Simulation summary

CH<sub>3</sub>CHI on Cl/Ir(111) at an Cl precoverage of 7.8 atoms/nm², simulation cell of 1.03 nm² in the surface plane by rev-vdW-DF2 (remark: the search may have missed a lower arrangement of the layer) => d(C_ads–Ir_surf), shortest 2.10 Å, d(I_ads–Ir_surf), shortest 2.65 Å, longest C–H bond in the adsorbed species 1.10 Å, d(C–C) in the adsorbate 1.52 Å, adsorbate C–I bond length 2.22 Å